Calculated properties

Formula & Symmetry & Method & Result \\
\hline
ZnMn₃O₁₀ & P1̄ & r2SCAN+U+rVV10 & elastic shear modulus 27.3 GPa; Young's modulus 68.0 GPa; Poisson ratio 0.24; ρ 3.66 g cm⁻³; bulk modulus −V(∂P/∂V) 23.7 GPa; AU 20 \\
ZnVF₅ & C2/c & r2SCAN+U shifted to the HSE06 gap & energy at which direct absorption first reaches 1 per micrometre 5.47 eV; theoretical absorption threshold measured from the band-gap energy 1.72 eV; energy at which direct absorption first reaches 10 per micrometre 6.38 eV; optical absorption coefficient for vertical transitions at a wavelength of 589 nm 0.00 per μm; theoretical maximum power conversion efficiency of a 0.5 μm thick solar cell from direct absorption 0.1 % \\
monoclinic NdAl₃(BO₃)₄ & C2/c & DFT-r2SCAN & neodymium 5d occupation number per atom 1.1; occupied Nd 5d band centre relative to the VBM -3.01 eV; aluminum 3p occupation number per atom 0.7; occupied Al 3p band centre relative to the VBM -4.59 eV; boron 2p occupation number per atom 1.0; occupied B 2p band centre relative to the VBM -4.74 eV \\
Rb₃Ce₃ZrSe₈ & R3̄m & r2SCAN+rVV10 & E_form -1.91 eV per atom \\
TbIr₃B₂ & P6/mmm & DFT-r2SCAN & plasma energy ħω_p 4.27 eV; rms Fermi velocity ⟨v_F²⟩^(1/2) 5.81 ×10⁵ m/s; resistivity–mean free path product (ρλ) 16.8 ×10⁻¹⁶ Ω m²; minimum plasma energy ħω_p 3.34 eV; ωp,max 5.70 eV; ρ0λ along the best axis 9.96 ×10⁻¹⁶ Ω m² \\
Ca₅Pd₄Pt & P4/mmm & DFT-r2SCAN & Ca–Pt nearest-neighbor distance 3.00 Å; Ca–Pd nearest-neighbor distance 3.03 Å \\
Mg₃Pd₃Au₂ & Pmmm & DFT-r2SCAN & ⟨ε2^inter⟩ (800–2500 nm) 36 \\
Sc₃Ni₄As₄ & Immm & DFT-r2SCAN & ⟨ε2^inter⟩ (800–2500 nm) 23 \\